DFT results

[r2SCAN+rVV10] Cs2MgBr4 (P21/m): distance to the next valence band = 0.01 eV
[HSE06] CdCsSe3Tb (Cmcm) (remark: 4f levels left out): calculated band gap = 3.10 eV; vs experimental value: band gap = 2.67 eV (single crystal, (010) face)
[r2SCAN] Au4Bi2GaSb (P2/m): states at the Fermi level = 0.40 per eV per atom
[r2SCAN] HfO6RaSrZr (P21/m): formation energy = -3.56 eV/atom